H-transfer step from adsorbed CHNH to the Mo(111) surface, CHNH* → HCN* + H* / harmonic transition-state theory on optB88-vdW//rev-vdW-DF2 (remark: the same calculation in rev-vdW-DF2 missed its lab check on barriers) / log10 of the forward rate constant in s⁻¹ (200 °C): 4.8 / log10 of the forward rate constant in s⁻¹ (300 °C): 6.2 / log10 of the forward rate constant in s⁻¹ (400 °C): 7.2 / log10 of the backward rate constant in s⁻¹ (300 °C, per site at unit coverages): -0.9
surface reaction H2_ads + F_ads → HF_ads + H_ads on Ru(0001) / harmonic transition-state theory on RPBE//rev-vdW-DF2 / log10 of the forward rate constant in s⁻¹ (200 °C, per site at unit coverages): 8.8 / log10 of the forward rate constant in s⁻¹ (300 °C, per site at unit coverages): 9.4 / log10 of the forward rate constant in s⁻¹ (400 °C, per site at unit coverages): 9.8 / log10 of the backward rate constant in s⁻¹ (300 °C, per site at unit coverages): 8.5